## TiZnAl in P-6m2
LDA results
lowest zone-centre optic mode frequency (negative when imaginary): 112.8 cm^-1

## AlIn2Se2P2 in C2/m, monoclinic
MACE-MPA-0 (machine-learned potential) results
remark: without LO-TO splitting
maximum zone-center phonon frequency (no LO-TO splitting): 278 cm^-1

## CsNa2Bi in Pmmn, orthorhombic, -0.5% uniaxial strain along [010]
HSE12s results
calculated band-gap energy: 0.41 eV

## Ta2NbCN2 in Pm
LDA results
density of states N(E) averaged over approximately EF ± 0.2 eV: 0.228 states/eV per atom